gaseous SiCl(NH2)⁻, doublet, anion of: amidochlorosilicon by ωB97X-D3(BJ) -> ZPE 0.709 eV, lowest harmonic frequency 161 cm-1, highest normal-mode frequency (harmonic) 3591 cm-1
amorphous In-Ga oxide (In:Ga = 3:1), In atom (bonded to 6 O; 3.73 Å from the defect) at an O vacancy holding one H (charge -1; as H on metal; the missing O was bonded to 2 In and 2 Ga; nearest metals Ga at 2.0 Å, In at 2.2 Å, In at 2.4 Å, Ga at 2.5 Å and Ga at 3.3 Å) by r2SCAN meta-GGA (remark: not checked against measurements; a learned potential made the glass; it may ionize in a larger cell; metals trap two of the electrons, and in HSE06 such forms are almost never as stable as charge +1; includes a lasting rearrangement of the glass; without the cell's charged background, about 0.2 eV higher per unit of positive charge; with the core hole its sign may differ) -> initial-state contribution to the In 1s binding energy shift from the average over In atoms in the defect-free film -0.48 eV, initial-state indium 1s core-electron binding energy minus that of the same atom without the defect -0.14 eV
polar orthorhombic (Pca21) HfO2 with Ce on 18.8% of the cation sites, no applied stress, one SQS realization with cell contents Hf26Ce6O64 by GGA-PBEsol (remark: not checked against measurements) -> BH 214 GPa, arithmetic mean of the Voigt and Reuss shear moduli 96 GPa
TaC (space group #225), Cl randomly substituted for C, 2.9 defects per 100 lattice sites, i.e. 6% of the C sublattice by GGA-PBEsol -> r.m.s. atomic displacement √⟨u²⟩ relative to the lattice sites 0.13 Å, largest principal strain against the perfect crystal at equal volume (in any cell, uncertain by up to 2 points) 0.2 %